Simulation summary

Compound & System & Functional & Remark & Result \\
\hline
amorphous Ga₂O₃ & Ga atom (bonded to 4 O; 2.60 Å from the defect) at an O vacancy (charge +2; the missing O was bonded to 3 Ga; nearest metals Ga at 2.4 Å, Ga at 2.5 Å, Ga at 2.6 Å, Ga at 3.5 Å and Ga at 3.5 Å) & LAK on r2SCAN geometries & such values missed their lab check; a learned potential made the glass; includes a lasting rearrangement of the glass & ⁷¹Ga quadrupolar coupling constant C_Q 15.0 MHz \\
amorphous InGaZnO4 of low density (4.75 g/cm³) & Ga atom (bonded to 4 O; 3.19 Å from the defect) at an O vacancy holding one H (charge -1; as H on metal; the missing O was bonded to 2 In and 1 Zn; nearest metals Zn at 1.8 Å, In at 2.3 Å, In at 2.3 Å, Ga at 3.2 Å and Ga at 3.7 Å) & LAK on r2SCAN geometries & such values missed their lab check; a learned potential made the glass; metals trap two of the electrons, and in HSE06 such forms are almost never as stable as charge +1 & ⁷¹Ga quadrupolar coupling constant C_Q -17.3 MHz \\
amorphous InGaO_x (In/Ga = 3/1) & Ga atom (bonded to 5 O; 3.43 Å from the defect) at interstitial H (charge +1; as a hydroxyl; nearest metals In at 2.7 Å, In at 2.8 Å, In at 2.8 Å, In at 3.0 Å and In at 3.0 Å) & HSE06 on r2SCAN geometries & such values missed their lab check; a learned potential made the glass; includes a lasting rearrangement of the glass; the sign means little, as η is near 1 & ⁷¹Ga quadrupolar coupling constant C_Q -16.3 MHz \\
amorphous In-Ga-Zn-O (In:Ga:Zn = 1:3:2) & Ga atom (bonded to 4 O; 3.14 Å from the defect) at interstitial H (charge -1; as a hydroxyl; nearest metals Zn at 2.6 Å, In at 2.6 Å, In at 2.7 Å, Ga at 3.0 Å and Ga at 3.1 Å) & r²SCAN & such values missed their lab check; a learned potential made the glass; metals trap two of the electrons, and in HSE06 such forms are almost never as stable as charge +1 & ⁷¹Ga quadrupolar coupling constant C_Q -11.6 MHz; asymmetry parameter η of the electric field gradient tensor 0.56 \\